{"compound": "C₅H₁₅NO₆P₂", "space_group": "P-1, no. 2", "method": "r2SCAN+rVV10", "E_above_hull [meV atom⁻¹]": 87, "atomisation energy per atom [eV/atom]": 4.31, "theoretical density [g/cm³]": 1.69}